First-principles data

Compound  Symmetry  Theory  net magnetization [μB/atom]
CoCuSn4  P4/mmm, #123  r2SCAN  0.00
NiO9P2V  Pnma, #62  r²SCAN+U  0.00
CrF9Ti2  C2, #5  r²SCAN+U  0.08
AuBr6CuRb  P1, #1  r²SCAN+rVV10  0.11
Mg4RuY5  P4/mmm, #123  r2SCAN  0.06
PuSe3Tl2  P21/m, #11  r²SCAN+rVV10  0.00
AlTi4Se4S4  F-43m  r2SCAN  0.00
Cu4NiS4  I-42m, #121  r2SCAN  0.00
Co2K2O12S3  P212121, #19  r²SCAN+U  0.00
Hf4Mn3Rh  P2/m, #10  r2SCAN  0.00
F5NaPa  C2/c, #15  r2SCAN  0.00
Fe2S4V  P-1, #2  r2SCAN  0.00
Ti2PdAl  P4/mmm  r2SCAN  0.00
BiRhSbO6  P-31c  r2SCAN  0.11
NbVTe4  P2/m  r²SCAN+rVV10  0.00
BrEuMoO4  P-1, #2  r2SCAN  0.88
AgCr2FeO8  P-3m1, #164  r²SCAN+U  0.42
CuFSe  Pmn21, #31  r2SCAN  0.00
Co3Ni2Pd  C2/m  r2SCAN  1.24
Sc4ZnGa3  Pmm2  r2SCAN  0.17
AcRhPuO6  P312  r2SCAN  0.22
Co2FeV  R-3m, #166  r2SCAN  0.79
Cl8CsGeMn2  P-3, #147  r²SCAN+U+rVV10  0.75
Ca3Fe5O16Sn3  Pm, #6  r²SCAN+U  0.00
AuF2O6S2  P-1, #2  r²SCAN+rVV10  0.00
Cl8K2NpPb  P2/m, #10  r²SCAN+U  0.25
CCeSi2W2  P4/mmm, #123  r2SCAN  0.00
CrSnTe8V3  R3m, #160  r²SCAN+rVV10  0.67
FeNb2Ni3  P63/mmc, #194  r2SCAN  0.68
Y2In  Cmcm  r2SCAN  0.00
Rb2Pu3O8(TeO3)2  P-1  r2SCAN  0.10
NpPbS4Tl2  P2/m, #10  r²SCAN+rVV10  0.00